First-principles data

[r²SCAN] tetragonal Zr2CN (P4/mmm, tetragonal), (1 1 0) slab, 13.8 Å film: vacuum work function = 2.9 eV
[r2SCAN+rVV10] HfVS4 (P2/c): density of states within about 0.4 eV of the Fermi energy = 0.403 states/eV per atom, electron spin polarization in an energy window around EF = 86.78 %, largest atomic spin magnetic moment = 1.205 μB
[PBE+rVV10L] trigonal ordered WS1.5Se0.5 (P3m1, trigonal), under +1% of biaxial strain in the (0001) plane: calculated widest DOS gap near the Fermi level EF = 0.793 eV, calculated E_gap (HOMO-LUMO) = 0.793 eV
[LDA] trigonal ordered Sn0.5Si1.5Ge3Pb (P31m, trigonal), neutral lead monovacancy (V_Pb), 36-atom cell: largest atomic spin magnetic moment = 0.000 μB
[LDA] rhombohedral BiSbS3 (R3m, rhombohedral), free-standing 2D crystal, 1 layer: cleavage energy Ecl = 0.2 J/m²
[r²SCAN] Fe2SSe (P4mm), sheet, 3 layers (remark: doubtful): vacuum work function = 4.4 eV
[PET-MAD-S 1.6 (machine-learned potential)] K5Ba2Sb3 (I4/mmm), (100) surface, 8.7 Å film: γ_surf = 0.4 J/m²
[LAK] MgCuSn (F-43m), Al substituting for Mg, 1 in 8: density of states within about 0.4 eV of the Fermi energy = 0.298 states/eV per atom
[PET-OMat-S (machine-learned potential)] NbV2SnO8 (Immm): incompressibility = 179 GPa
[MACE-MPA-0 (machine-learned potential)] Si3C2Ge (Imm2) (remark: without LO-TO splitting): highest-frequency Γ mode without LO–TO splitting = 588 1/cm
[LDA] orthorhombic Sc2InN3 (Immm, orthorhombic), (0 0 1) slab, 4.8 Å film (remark: doubtful: it includes the strain energy of another functional's geometry): γ_surf = 3.3 J/m²
[PBE+U] Ba2Ca2HfTi3O12 (P-4): calculated electronic band gap = 2.6 eV